Simulation summary

crystal; space group; theory; mean atomic volume [Å3/atom]
YMnVSi2; I-4m2; PET-OMat-S (machine-learned potential); 15.8
CdBiO3; R3; SevenNet-l3i5 (machine-learned potential); 15.1